Calculated properties

crystal; theory; E_g (r2SCAN+SOC) [eV]
half-Heusler SnRhTa; r2SCAN with spin-orbit coupling; 1.13